{"formula": "Sc4CoAu3", "sg": "P4/mmm", "xc": "r²SCAN", "magnetic moment per atom [μ_B/atom]": 0.09}
{"formula": "Sr3Al2ZrO8", "sg": "P-3m1", "xc": "r²SCAN", "m*_DOS (electrons) [m_e]": 0.59, "effective conduction band density of states (300 K) [cm⁻³]": 1.1e+19, "splitting between the lowest and second-lowest conduction bands [eV]": 0.27, "effective mass (holes) [m_e]": 6.0, "m_h* (DOS) [m_e]": 8.0, "hole effective density of states (Nv) at 300 K [cm⁻³]": 5.7e+20}
{"formula": "TlIn3F10", "sg": "Pmma", "xc": "r²SCAN", "5p-projected electron count per In site in the occupied bands": 0.5, "In 5p-band center vs. VBM (occupied states) [eV]": -3.45, "2p-projected electron count per F site in the occupied bands": 5.6, "F 2p-band center vs. VBM (occupied states) [eV]": -2.37}
{"formula": "Na3Pm2BiTe6", "sg": "C2/m", "xc": "r2SCAN+rVV10", "formation enthalpy [eV atom⁻¹]": -1.26}
{"formula": "CsEuTe3O8", "sg": "P-1", "xc": "r²SCAN", "m*_DOS (electrons) [m_e]": 14, "effective conduction band density of states (300 K) [cm⁻³]": 1.3e+21, "ΔE to next CB (same spin) [eV]": 0.46, "spin splitting between the conduction band edges [eV]": 3.51, "effective mass (holes) [m_e]": 6.8, "m_h* (DOS) [m_e]": 4.1}
{"formula": "C12H12CdO6", "sg": "C2/c", "xc": "r2SCAN+rVV10", "pressure coefficient of the band gap dE_g/dP [meV/GPa]": -82.1, "theoretical volumetric deformation potential of the energy gap [eV]": 1.29, "theoretical a_V (lowest direct gap) [eV]": 1.36, "bulk modulus (K) [GPa]": 15.7}
{"formula": "C8H16N2O3", "sg": "P-1", "xc": "r2SCAN+rVV10", "formation enthalpy [eV atom⁻¹]": -0.39}
{"formula": "Lu5Sn3O", "sg": "I4/mcm", "xc": "r²SCAN", "DOS at E_F [per eV per atom]": 0.39}
{"formula": "AgInTeSe", "sg": "I212121", "xc": "r2SCAN+rVV10", "C44 [GPa]": 17.5, "C55 [GPa]": 17.6, "C66 [GPa]": 19.8}
{"formula": "Ba3Pd6In5", "sg": "Immm", "xc": "r²SCAN", "resistivity–mean free path product along the worst axis [×10⁻¹⁶ Ω m²]": 26.6}
{"formula": "LiTiTe2", "sg": "P-3m1", "xc": "r²SCAN", "electric field gradient (EFG) V_zz at lithium nuclei [×10²¹ V/m²]": -0.03, "electric field gradient (EFG) V_zz at titanium nuclei [×10²¹ V/m²]": -1.49, "quadrupole asymmetry parameter for titanium": 0.00, "absolute value of the nuclear quadrupole coupling constant of titanium [MHz]": 8.88, "highest NQR transition frequency for Ti [MHz]": 1.90, "electric field gradient (EFG) V_zz at tellurium nuclei [×10²¹ V/m²]": -4.00}
{"formula": "Na2PuO4", "sg": "Pbam", "xc": "r²SCAN", "saturation magnetisation μ_0M_s [T]": 0.25}